WMo2SSe5 in Cm, no. 8
functional: r2SCAN+rVV10
a-axis length: 17.06 Å
b lattice parameter: 3.283 Å
lattice parameter c: 6.783 Å
crystallographic density D_x: 7.306 g cm⁻³
mean NN distance: 2.487 Å
angle β between the conventional lattice vectors a and c: 106.1 deg

TiZnGa2 in P4/mmm
functional: r2SCAN meta-GGA
theoretical band gap E_g: 0.00 eV

B2 CoGa in Pm-3m, +2% biaxial strain in the (111) plane
functional: MACE-MPA-0 (machine-learned potential)
E_strain: 9.864 meV/atom
mean in-plane stress σ_∥ (positive = tensile): 6.338 GPa

InGaNBi in P3m1, no. 156
functional: HSE12s
theoretical band gap E_g: 0.00 eV

SrMg6In2 in P4/mmm, no. 123
functional: DFT (PBEsol)
ΔH_f: -0.16 eV per atom

ordered Sc0.5In0.5WN3 in Pm, no. 6, under biaxial strain of -3% in the (100) plane
functional: DFT-LDA
volume per atom: 13.4 Å^3/atom

Zr2InN MAX phase, under biaxial strain of -0.75% in the (0001) plane
functional: r2SCAN meta-GGA
D(E) averaged from about 0.2 eV below to about 0.2 eV above E_F: 0.394 states/eV per atom
E_strain: 1.562 meV/atom
mean in-plane stress σ_∥ (positive = tensile): -1.936 GPa

ordered Zn1.5Cd0.5OS in C2, no. 5, under biaxial strain of +1% in the (001) plane
functional: GW (G0W0@HSE06)
theoretical direct band gap: 2.556 eV

Sc2TaAsO8 in Cmmm, no. 65
functional: r2SCAN meta-GGA
conduction-band effective mass: 0.73 m_e

AsSe2S3F in P1, no. 1
functional: DFT-LDA
theoretical band gap E_g: 0.65 eV

sellaite (MgF2), starting from the rutile prototype
functional: PET-MAD-S 1.6+D3(BJ) (machine-learned potential)
average lattice thermal conductivity at 300 K: 22.74 W/mK
300 K lattice thermal conductivity (LTC) transverse to the c axis: 18.78 W/mK
c-axis lattice thermal conductivity at 300 K: 30.68 W/mK
lattice thermal conductivity (κ_xx + κ_yy + κ_zz)/3 at 300 K with one isotope per element: 23.11 W/mK
measured: thermal conductivity 15 W/(m K) (293 K), thermal conductivity 21 W/(m K) (single crystal, in the basal plane), thermal conductivity 30 W/(m K) (single crystal, along c)

InAsO4 in Cmmm, no. 65
functional: TASK
conduction-band effective mass: 0.24 m_e

TiZn2Si in P4/mmm, no. 123, under biaxial strain of +2% in the (001) plane
functional: SOGGA
remark: without LO-TO splitting
highest optical phonon frequency at Γ: 321 cm-1

La2ZrTaGe2 in Immm, no. 71
functional: r2SCAN meta-GGA
volume per atom: 24.5 Å^3/atom

Mo2Ru2CN in Imm2, no. 44
functional: optB88-vdW
D(E) averaged from about 0.2 eV below to about 0.2 eV above E_F: 0.680 states/eV per atom

InAl2PAs2 in P3m1, no. 156
functional: DFT (PBEsol)
theoretical direct band gap: 0.908 eV